low-density amorphous InGaZnO$_{4}$ (5.53 g/cm³), O atom (bonded to 1 Ga and 2 Zn; 3.39 Å from the defect) at interstitial H (charge -1; as H on metal; nearest metals Ga at 1.5 Å, Ga at 2.5 Å, Zn at 2.8 Å, Ga at 3.3 Å and Ga at 3.4 Å)
functional: LAK on r2SCAN geometries
remark: such values missed their lab check; a learned potential made the glass; usually not the lowest form at this charge; includes a lasting rearrangement of the glass
nuclear quadrupole coupling constant C_Q of ¹⁷O: 4.45 MHz